Calculated properties

Crystal	Space group	Case	Method	Remark	Result
Mo	Im-3m	interstitial F at the 1/2⟨111⟩ edge dislocation, Burgers vector 1/2⟨111⟩, line along ⟨112⟩, glide plane (110), one defect per 7.7 Å of line	RPBE on PBEsol geometries	the same calculation in r2SCAN missed its lab check in other metals	dislocation binding energy Eb (Eb > 0 means attraction) 2.84 eV
indium gallium oxide (amorphous, 1 In per 1 Ga)	-	O atom (bonded to 3 In and 1 Ga; 3.62 Å from the defect) at an O vacancy holding two H (charge +2; as one H on metal and a hydroxyl; the missing O was bonded to 2 In and 1 Ga; nearest metals Ga at 1.9 Å, In at 2.3 Å, In at 2.3 Å, Ga at 3.6 Å and In at 3.7 Å)	LAK on r²SCAN geometries	such values missed their lab check; a learned potential made the glass	¹⁷O quadrupole coupling C_Q (eQV_zz/h) 2.11 MHz
a-SiO2 (4.1 OH/nm²)	-	C atom (in a molecule with no bond to the surface; bonded to 2 H and 2 C; C-C 1.48 to 1.52 Å) of intact adsorbed butanal, θ = 0.69 nm⁻²	r²SCAN ΔSCF on r²SCAN+rVV10 geometries	not checked against measurements; one small patch, and a learned potential made the glass; the surface is metastable, as it has a lower form; at best metastable, as a reacted form is lower	core-level C 1s binding-energy shift (relative to C bonded to 2 H and 2 C in gaseous butanal, 1.50 and 1.52 Å from its heavy neighbours) -0.26 eV; initial-state part of the C 1s shift (relative to C bonded to 2 H and 2 C in gaseous butanal, 1.50 and 1.52 Å from its heavy neighbours) 0.52 eV; final-state (screening) part of the C 1s shift (relative to C bonded to 2 H and 2 C in gaseous butanal, 1.50 and 1.52 Å from its heavy neighbours) -0.78 eV
chlorine-passivated Si0.5Ge0.5(100)-(2×1) surface with a single Cl on every dimer atom	-	reaction Cl* + Si2H6 → H* + SiH2(SiH3)Cl, 1.22 nm² supercell	optB88-vdW//r²SCAN+rVV10	not checked against measurements; one random arrangement of the alloy	reaction energy to the adsorbed products, relative to the separated reactants -0.27 eV; reaction energy from the separated reactants to the separated products 0.03 eV; energy cost of desorbing the volatile by-product 0.30 eV